First-principles data

Calculations on ordered Hf0.75Ti0.25NBr (Pm, monoclinic) with r²SCAN0+SOC (remark: doubtful: it includes the strain energy of another functional's geometry) yield a TiNBr–HfNBr mixing energy (R-3m endmembers as reference) of 13.96 meV per atom.